Formula & System & Theory & Remark & Bader charge on the germanium (Ge) atom at the migration transition state [e] & Saddle-point net spin moment for migration [μ_B] & Nearest-neighbour distance of Ge at the migration saddle point [Å] & Elastic strain energy of the glass network at the migration transition state [eV] \\
\hline
added Ge atom in a-InGaZnO$_{4}$ & q = +4 e, averaged over the simulation cells & DFT-r2SCAN & a learned potential made the glass; a saddle is unconfirmed; charge or spin leaves the guest in some cells & 2.42 & 0 & 1.73 & 10.44 \\